Crystal, Case, Theory, Work function φ [eV]
bare Mo(110), "inhibitor layer of 1-hexyne (bound by BuCCH → C6H9* + ½ H2), 1.54 nm² cell, 0.7 molecules per nm²", r2SCAN+rVV10, 4.28